DFT results

| crystal | space group | case | method | remark | result |
|---|---|---|---|---|---|
| stibioclaudetite (SbAsO3) | - | Pb substitutional on Sb, substituted fraction x = 1/8 | M08-HX | doubtful | calculated maximum gap around the Fermi energy 3.622 eV |
| Sr5S4Se | C2/m, #12 | (100)-oriented surface, 6.1 Å slab | LDA | - | IP 3.28 eV |
| Mg2Ga | P31c, #159 | - | AM05 | - | DOS near E_F (about ±0.4 eV) 0.336 states/eV per atom |
| RhPd5 | Cmmm | - | optB88-vdW | - | DOS near E_F (about ±0.2 eV) 2.042 states/eV per atom |
| Hf10Ga6N | P-31m, #162 | - | PBEsol | - | elastic stiffness c33 200.5 GPa; elastic stiffness c44 76.91 GPa; Hill-averaged Poisson ratio 0.278; longitudinal sound velocity v_l (polycrystalline) 4.368 km/s; polycrystalline shear wave velocity 2.421 km/s; θ_D^el 307.6 K |
| V4InAlC2 | P-6m2, #187 | (11-20)-oriented surface, 5.9 Å slab | PBEsol | - | electron work function 3.97 eV |
| TaWAu | P4/nmm, #129 | (100)-oriented surface, 6.6 Å slab | r2SCAN+SOC | - | electron work function 4.22 eV |
| ZrMoGe | Pnma, #62 | (100)-oriented surface, 7.0 Å slab | r2SCAN | - | E_surf 2.77 J m⁻² |
| Cs7NaTe8 | Cm | - | PET-OMat-S+D3(BJ) (machine-learned potential) | - | shear modulus (VRH average) 7.25 GPa; VRH-averaged elastic modulus E 18.42 GPa; highest Gamma-point phonon wavenumber of the calculated cell 169.1 cm-1; energy relative to the composition-weighted average of NaTe and CsTe in their Pbam forms 25.31 meV/atom; Hill-averaged Poisson ratio 0.271; longitudinal sound velocity v_l (polycrystalline) 2.189 km/s |
| InAl5As6 | R3 | neutral In interstitial, 24-atom cell | MS0 | - | calculated maximum gap around the Fermi energy 0.818 eV; calculated E_LUMO − E_HOMO 0.000 eV |
| TaVSi | Pnma, #62 | (001)-oriented surface, 3.9 Å slab | HSE06 | - | calculated bandgap 0.00 eV |
| Mg3Zn3S4Te2 | P3m1, #156 | neutral Mg vacancy defect (site 3 of 3), 36-atom cell, chemical potentials of the pure elements | r2SCAN | - | defect formation energy 2.84 eV |
| CrPO4F | C2/c, #15 | Cl substitutional on O (site 1 of 2), substituted fraction x = 1/16 | HSE06 | - | calculated maximum gap around the Fermi energy 1.905 eV; calculated E_LUMO − E_HOMO 0.000 eV; total magnetic moment per cell 9 μB; maximum local spin moment 2.438 μB |
| Sn3Si3CGe5 | Cm | neutral Ge vacancy (site 2 of 5), 36-atom cell, from the pure elements | r2SCAN | - | defect formation energy 3.30 eV |
| FeIr2Rh | I-4m2 | (100) surface, 3.8 Å film | PBEsol | - | DOS near E_F (about ±0.2 eV) 1.307 states/eV per atom; spin polarization around the Fermi energy 7.63 %; maximum local spin moment 3.000 μB |
| W3Mo4 | I4/mmm, #139 | neutral W vacancy defect (next to 8 Mo), supercell of 35 atoms, under tungsten-rich conditions | MACE-MPA-0 (machine-learned potential) | - | defect formation energy 2.88 eV |